crystal; space group; case; functional; result; measured
Co₁₂La; I4/mmm; -; PET-OMat-S (machine-learned potential); V/N 12.6 Å3/atom; -
CdKO₂Rb; I4mm; +3% (001) biaxial strain, out-of-plane dimension fixed; mBEEF; computed smallest direct gap 2.105 eV; -
K3AlF6; Fm-3m; +2% biaxial strain in the (001) plane, other dimensions held; G0W0+BSE; "binding energy of the lowest zero-momentum exciton 1.778 eV; n(589 nm) with excitonic effects 1.377"; unstrained K3AlF6 (I41/a): refractive index = 1.377 (at 589 nm)
AuMgSb; F4̄3m; +2% (001) biaxial strain; r2SCAN; "D_calc 8.280 g/cm^3; mean NN distance 2.818 angstrom; shortest Au nearest-neighbour distance 2.818 angstrom; largest Au–ligand distance in the first coordination shell 2.818 angstrom; strain perpendicular to the (001) plane -2.468 %"; -